Simulation summary

- ScAlO3 (R3), -1% biaxial strain in the (0001) plane: PBEsol lattice parameter a 5.002 angstrom, c-axis lattice parameter 27.34 angstrom, crystallographic density Dx 4.033 g cm⁻³, avg. NN distance rNN 1.924 angstrom, minimum distance from Sc to its nearest neighbors 1.983 angstrom, maximum first-shell Sc–neighbour separation r_max 2.201 angstrom [expt.: unstrained ScAlO3 (perovskite, Pnma): density = 4.28 g/cm³]
- NiAgCu2 (P2_1/m), -3% biaxial strain in the (010) plane: PBEsol lattice parameter a 4.410 angstrom, b-axis lattice constant 2.735 angstrom, c-axis lattice parameter 8.241 angstrom, crystallographic density Dx 9.979 g cm⁻³, avg. NN distance rNN 2.458 angstrom, minimum distance from Ag to its nearest neighbors 2.589 angstrom
- NbMoS3Se, sheet, -1.5% uniaxial strain along a shortest lattice vector: PBE lattice parameter a 3.264 angstrom, b-axis lattice constant 5.760 angstrom, avg. NN distance rNN 2.450 angstrom, z_max − z_min of the atomic positions 3.281 angstrom, minimum distance from Nb to its nearest neighbors 2.452 angstrom, maximum first-shell Nb–neighbour separation r_max 2.623 angstrom
- CSi3 (P3m1), +0.5% uniaxial strain along [0001]: PBE lattice parameter a 3.406 angstrom, c-axis lattice parameter 5.931 angstrom, crystallographic density Dx 2.682 g cm⁻³, avg. NN distance rNN 2.037 angstrom, minimum distance from Si to its nearest neighbors 1.930 angstrom, maximum first-shell Si–neighbour separation r_max 2.370 angstrom
- Ag3CuNi2Sn2 (P-4m2), +1.6% biaxial strain in the (001) plane: PBEsol lattice parameter a 4.243 angstrom, c-axis lattice parameter 6.848 angstrom, crystallographic density Dx 9.991 g cm⁻³, avg. NN distance rNN 2.700 angstrom, minimum distance from Sn to its nearest neighbors 2.673 angstrom, maximum first-shell Sn–neighbour separation r_max 3.259 angstrom
- Y3CoGa10 (Pmmm): PBE lattice parameter a 4.116 angstrom, b-axis lattice constant 4.220 angstrom, c-axis lattice parameter 15.46 angstrom
- Au4Ag5Sn3 (P3m1), +2.4% biaxial strain in the (0001) plane: PBEsol lattice parameter a 4.827 angstrom, c-axis lattice parameter 11.34 angstrom, crystallographic density Dx 12.22 g cm⁻³, avg. NN distance rNN 2.815 angstrom, minimum distance from Au to its nearest neighbors 2.765 angstrom, maximum first-shell Au–neighbour separation r_max 3.457 angstrom
- ZnIn2S4 (Fd-3m), +1.6% uniaxial strain along [111]: LDA lattice parameter a 10.52 angstrom, crystallographic density Dx 4.829 g cm⁻³, avg. NN distance rNN 2.415 angstrom, minimum distance from S to its nearest neighbors 2.339 angstrom, maximum first-shell S–neighbour separation r_max 2.593 angstrom, mean lateral strain ε_lat -0.419 % [expt.: ZnIn2S4 (spinel, Fd-3m): a = 10.59 Å (prepared at 40 kbar and 670 K, quenched), density = 4.74 g/cm³ (prepared at 40 kbar and 670 K, quenched)]
- Ag4InBi (P-6m2), at 8 GPa: PBE lattice parameter a 4.815 angstrom, c-axis lattice parameter 5.863 angstrom, crystallographic density Dx 10.65 g cm⁻³, avg. NN distance rNN 2.794 angstrom
- α-NiS (P63/mmc): PBE lattice parameter a 3.451 angstrom, c-axis lattice parameter 5.190 angstrom, crystallographic density Dx 5.631 g cm⁻³, avg. NN distance rNN 2.378 angstrom, minimum distance from S to its nearest neighbors 2.378 angstrom, maximum first-shell S–neighbour separation r_max 2.378 angstrom [expt.: a = 3.439, c = 5.348 Å (NiAs type, form stable above 485 C), density = 5.5 g/cm³ (NiAs type)]
- ZnTiIr2 (Fm-3m), -2.4% biaxial strain in the (111) plane: PBE lattice parameter a 6.068 angstrom, crystallographic density Dx 14.81 g cm⁻³, avg. NN distance rNN 2.602 angstrom, minimum distance from Ti to its nearest neighbors 2.601 angstrom, maximum first-shell Ti–neighbour separation r_max 2.704 angstrom, ε⊥ (normal to the (111) plane) 1.857 %
- MoWB8 (C2/m), +2.4% uniaxial strain along [001]: PBEsol lattice parameter a 7.563 angstrom, b-axis lattice constant 2.936 angstrom, c-axis lattice parameter 7.782 angstrom, crystallographic density Dx 7.119 g cm⁻³, avg. NN distance rNN 1.879 angstrom, minimum distance from B to its nearest neighbors 1.795 angstrom
- GaAl2As3 (P3m1), +1.2% biaxial strain in the (0001) plane: PBEsol lattice parameter a 4.071 angstrom, c-axis lattice parameter 9.782 angstrom, crystallographic density Dx 4.122 g cm⁻³, avg. NN distance rNN 2.465 angstrom, minimum distance from Al to its nearest neighbors 2.460 angstrom, maximum first-shell Al–neighbour separation r_max 2.480 angstrom
- CoGeH3 (Cmcm), at 4 GPa: rVV10 lattice parameter a 3.139 angstrom, b-axis lattice constant 12.45 angstrom, c-axis lattice parameter 4.450 angstrom, crystallographic density Dx 5.140 g cm⁻³, avg. NN distance rNN 1.432 angstrom, average Ge-site bond length (3 nearest neighbors) 2.245 angstrom
- BaCaNb2O6 (P4/mmm), -4.5% biaxial strain in the (001) plane: PBEsol lattice parameter a 3.846 angstrom, c-axis lattice parameter 8.263 angstrom, crystallographic density Dx 6.238 g cm⁻³, avg. NN distance rNN 2.111 angstrom, minimum distance from Ca to its nearest neighbors 2.720 angstrom, maximum first-shell Ca–neighbour separation r_max 2.761 angstrom
- CdZn2S2Te (P3m1), -1% biaxial strain in the (11-20) plane: PBEsol lattice parameter a 4.024 angstrom, c-axis lattice parameter 19.94 angstrom, crystallographic density Dx 5.113 g cm⁻³, avg. NN distance rNN 2.418 angstrom, minimum distance from Cd to its nearest neighbors 2.497 angstrom, maximum first-shell Cd–neighbour separation r_max 2.733 angstrom
- Ru4Co (R-3m), +2.4% biaxial strain in the (0001) plane: PBE lattice parameter a 2.738 angstrom, c-axis lattice parameter 31.99 angstrom, crystallographic density Dx 11.11 g cm⁻³, avg. NN distance rNN 2.635 angstrom, minimum distance from Ru to its nearest neighbors 2.605 angstrom, maximum first-shell Ru–neighbour separation r_max 2.738 angstrom
- Sn2PbSi (Pmm2), +0.75% biaxial strain in the (001) plane: PBE lattice parameter a 4.554 angstrom, b-axis lattice constant 4.622 angstrom, c-axis lattice parameter 6.486 angstrom, crystallographic density Dx 5.749 g cm⁻³, avg. NN distance rNN 2.756 angstrom, minimum distance from Si to its nearest neighbors 2.699 angstrom
- Sr2TiRuO6 (P4/mmm): PBE lattice parameter a 3.931 angstrom, c-axis lattice parameter 7.948 angstrom, crystallographic density Dx 5.680 g cm⁻³, avg. NN distance rNN 2.123 angstrom, minimum distance from Sr to its nearest neighbors 2.768 angstrom, maximum first-shell Sr–neighbour separation r_max 2.823 angstrom
- HfWO4 (Pc), +1.6% biaxial strain in the (010) plane: PBE lattice parameter a 5.144 angstrom, b-axis lattice constant 4.996 angstrom, c-axis lattice parameter 5.417 angstrom, crystallographic density Dx 10.41 g cm⁻³, avg. NN distance rNN 2.066 angstrom, minimum distance from Hf to its nearest neighbors 2.061 angstrom
- CsK2NiF5 (P4/mbm): PBE+U lattice parameter a 7.409 angstrom, c-axis lattice parameter 6.285 angstrom
- K4Ni2VO6 (C2/m): PBE+U lattice parameter a 9.143 angstrom, b-axis lattice constant 6.230 angstrom, c-axis lattice parameter 7.804 angstrom, lattice parameter β (conventional cell) 91.50 deg
- WMo3Te8 (Imm2), +3.6% uniaxial strain along [001]: rev-vdW-DF2 lattice parameter a 3.511 angstrom, b-axis lattice constant 27.93 angstrom, c-axis lattice parameter 6.343 angstrom, crystallographic density Dx 7.971 g cm⁻³, avg. NN distance rNN 2.734 angstrom, minimum distance from W to its nearest neighbors 2.737 angstrom
- SiO2 (Fddd): PBEsol lattice parameter a 4.738 angstrom, b-axis lattice constant 9.484 angstrom, c-axis lattice parameter 14.80 angstrom, crystallographic density Dx 2.400 g cm⁻³, avg. NN distance rNN 1.616 angstrom [expt.: SiO2 (amorphous): density = 2.27 g/cm³ (300 K)]
- CsRb2MnF6 (P-1): PBE+U lattice parameter a 6.186 angstrom, b-axis lattice constant 6.675 angstrom, c-axis lattice parameter 6.690 angstrom
- 2H-CuInO2: PBEsol lattice parameter a 3.310 angstrom, c-axis lattice parameter 11.54 angstrom, crystallographic density Dx 6.380 g cm⁻³, avg. NN distance rNN 1.915 angstrom, minimum distance from O to its nearest neighbors 1.824 angstrom, maximum first-shell O–neighbour separation r_max 1.824 angstrom
- RuCoSi4 (R-3m), at 6 GPa: PBE lattice parameter a 3.712 angstrom, c-axis lattice parameter 20.39 angstrom, crystallographic density Dx 5.576 g cm⁻³, avg. NN distance rNN 2.299 angstrom, minimum distance from Co to its nearest neighbors 2.249 angstrom, maximum first-shell Co–neighbour separation r_max 2.308 angstrom
- TiNi (P4/nmm), +2% biaxial strain in the (001) plane: PBEsol lattice parameter a 3.123 angstrom, c-axis lattice parameter 5.506 angstrom, crystallographic density Dx 6.591 g cm⁻³, avg. NN distance rNN 2.489 angstrom, minimum distance from Ti to its nearest neighbors 2.489 angstrom, maximum first-shell Ti–neighbour separation r_max 3.123 angstrom [expt.: unstrained TiNi (phase not stated): density = 6.5 g/cm³ (shape-memory alloy)]
- RhCoPt2 (C2/m), +1% uniaxial strain along [001]: PBEsol lattice parameter a 8.874 angstrom, b-axis lattice constant 2.686 angstrom, c-axis lattice parameter 4.708 angstrom, crystallographic density Dx 16.61 g cm⁻³, avg. NN distance rNN 2.657 angstrom, minimum distance from Pt to its nearest neighbors 2.652 angstrom
- Sr2HfZrO6 (P4/mbm), +1.2% biaxial strain in the (001) plane: PBE lattice parameter a 5.866 angstrom, c-axis lattice parameter 8.315 angstrom, crystallographic density Dx 6.278 g cm⁻³, avg. NN distance rNN 2.205 angstrom, minimum distance from Hf to its nearest neighbors 2.068 angstrom, maximum first-shell Hf–neighbour separation r_max 2.110 angstrom
- InPtZn (Imma), +1.2% uniaxial strain along [001]: PBEsol lattice parameter a 5.127 angstrom, b-axis lattice constant 5.447 angstrom, c-axis lattice parameter 7.234 angstrom, crystallographic density Dx 12.34 g cm⁻³, avg. NN distance rNN 2.724 angstrom, minimum distance from Pt to its nearest neighbors 2.602 angstrom
- PbSnSeTe (P4/mmm), -2% biaxial strain in the (001) plane: PBEsol lattice parameter a 4.316 angstrom, c-axis lattice parameter 6.209 angstrom, crystallographic density Dx 7.643 g cm⁻³, avg. NN distance rNN 3.052 angstrom, minimum distance from Sn to its nearest neighbors 3.052 angstrom, maximum first-shell Sn–neighbour separation r_max 3.105 angstrom